First-principles data

Task: estimate the r²SCAN+rVV10 result for tetragonal AcPtGe3 [I4mm, #107].
Answer: formation energy -0.81 eV per atom